{"formula": "Au2Sn", "sg": "I4/mmm, tetragonal", "case": "(101) face, film thickness 6.8 Å", "xc": "SOGGA", "remark": "doubtful", "vacuum work function [eV]": 4.38}
{"formula": "CaMgBi", "case": "thin film exposing the (100) face, approximately 9 Å thick, indexed in the ordered unit cell, with Ba on the outermost Ca sites", "xc": "DFT-HSE06", "remark": "doubtful: this k-mesh is coarse for a metal", "vacuum work function [eV]": 3.08}
{"formula": "Sc4Ga2O", "sg": "I4/mmm, tetragonal", "case": "(100) face, film thickness 4.2 Å", "xc": "DFT (LDA)", "remark": "doubtful", "vacuum work function [eV]": 3.15}
{"formula": "rock-salt ScSe", "sg": "Fm-3m", "case": "(110) surface, 15.3 Å film", "xc": "r2SCAN+D3(BJ)", "vacuum work function [eV]": 3.08}
{"formula": "Ir2CoAl", "sg": "P3m1, trigonal", "case": "(11-20) face, film thickness 4.1 Å", "xc": "DFT (LDA)", "vacuum work function [eV]": 4.51}
{"formula": "CoAg3Cu2", "sg": "C2/m, monoclinic", "case": "(110) face, film thickness 10.3 Å", "xc": "vdW-DF-C09", "vacuum work function [eV]": 4.28}
{"formula": "Ag6ZnSn2", "sg": "Immm", "case": "(110) surface, 11.4 Å film", "xc": "TM", "vacuum work function [eV]": 4.44}
{"formula": "marcasite-type RuN2", "case": "(100) face, film thickness 8.1 Å", "xc": "DFT-r2SCAN", "vacuum work function [eV]": 4.50}
{"formula": "CaZrP", "sg": "P4/nmm, tetragonal", "case": "(100) face, film thickness 10.2 Å", "xc": "DFT-PBEsol", "vacuum work function [eV]": 3.42}
{"formula": "Ti7Co6", "sg": "R-3m", "case": "(10-11) surface, 12.5 Å film", "xc": "DFT-r2SCAN", "vacuum work function [eV]": 3.78}
{"formula": "ordered Sr0.5Ca2.5Zn2", "sg": "P4/mmm, tetragonal", "case": "(110) face, film thickness 5.2 Å", "xc": "DFT-r2SCAN", "vacuum work function [eV]": 2.89}
{"formula": "NbV4Mn5", "sg": "P4/mmm, tetragonal", "case": "(101) face, film thickness 11.3 Å", "xc": "DFT-PBEsol", "vacuum work function [eV]": 4.04}
{"formula": "LaV6Sn6", "sg": "P6/mmm, hexagonal", "case": "(10-11) face, film thickness 12.7 Å", "xc": "DFT-HSE06", "vacuum work function [eV]": 4.41}
{"formula": "InVSe2", "sg": "P-6m2, hexagonal", "case": "(11-20) face, film thickness 8.2 Å", "xc": "DFT (LDA)", "vacuum work function [eV]": 4.79}
{"formula": "GaAl5", "sg": "P-6m2", "case": "(11-20) surface, 8.5 Å film", "xc": "DFT-HSE06", "vacuum work function [eV]": 4.04}
{"formula": "TiTaAl", "sg": "P63/mmc", "case": "(10-10) surface, 7.9 Å film", "xc": "DFT-HSE06", "vacuum work function [eV]": 3.94}
{"formula": "CoRuP2", "sg": "P21/m, monoclinic", "case": "(001) face, film thickness 5.8 Å", "xc": "DFT-r2SCAN", "vacuum work function [eV]": 5.32}
{"formula": "MnPtCu2", "sg": "I4/mmm, tetragonal", "case": "(100) face, film thickness 7.4 Å", "xc": "DFT-r2SCAN", "vacuum work function [eV]": 4.36}
{"formula": "ordered MoS0.5SeTe0.5", "case": "Br_S defect in a sheet, x_Br = 16.7%", "xc": "DFT-HSE06", "remark": "doubtful: the cells may be in different spin or electronic states, so their differences needn't come from the stated change", "vacuum work function [eV]": 3.58}
{"formula": "LaPt", "sg": "Fm-3m, cubic", "case": "(110) face, film thickness 16.8 Å", "xc": "DFT-HSE06", "vacuum work function [eV]": 3.10}
{"formula": "FeCo2", "sg": "C2/m, monoclinic", "case": "(110) face, film thickness 13.6 Å", "xc": "DFT-HSE06", "vacuum work function [eV]": 4.00}
{"formula": "VMo2", "sg": "Cmcm, orthorhombic", "case": "(010) face, film thickness 13.0 Å", "xc": "DFT (LDA)", "vacuum work function [eV]": 4.77}
{"formula": "ordered Hf0.75Ti0.25P", "sg": "P3m1, trigonal", "case": "(11-20) face, film thickness 5.4 Å", "xc": "DFT-PBEsol", "vacuum work function [eV]": 4.18}
{"formula": "LaYInGa", "sg": "F-43m, cubic", "case": "(110) face, film thickness 7.9 Å", "xc": "DFT-r2SCAN", "vacuum work function [eV]": 3.52}
{"formula": "Ir4Rh4Ni", "sg": "I4/mmm", "case": "(100) surface, 8.0 Å film", "xc": "r2SCAN+rVV10", "vacuum work function [eV]": 4.73}
{"formula": "Y3Co2Sn3", "sg": "C2/m", "case": "(010) surface, 4.3 Å film", "xc": "DFT-HSE06", "vacuum work function [eV]": 4.06}
{"formula": "Hf2Zn2Ga", "sg": "Cmmm", "case": "(110) surface, 4.0 Å film", "xc": "HSE12+SOC", "remark": "doubtful", "vacuum work function [eV]": 4.13}
{"formula": "RhCu4Al5", "sg": "P4/m, tetragonal", "case": "(101) face, film thickness 10.9 Å", "xc": "optPBE-vdW", "vacuum work function [eV]": 4.52}
{"formula": "BaPd2Au4", "sg": "I4/mmm, tetragonal", "case": "(101) face, film thickness 12.9 Å", "xc": "DFT-r2SCAN", "vacuum work function [eV]": 4.82}
{"formula": "SrMg2Ag4", "sg": "I4/mmm", "case": "(100) surface, 7.2 Å film", "xc": "HISS", "vacuum work function [eV]": 3.84}
{"formula": "CoNi2", "case": "thin film exposing the (0001) face, t_film ≈ 12 Å, surface ∥ parent {111}_cubic", "xc": "DFT-r2SCAN", "vacuum work function [eV]": 4.73}
{"formula": "PtSi", "sg": "I4/mcm, tetragonal", "case": "(110) face, film thickness 11.6 Å", "xc": "r2SCAN+SOC", "vacuum work function [eV]": 4.32, "lab value": "PtSi (Pnma): work function = 4.97 eV"}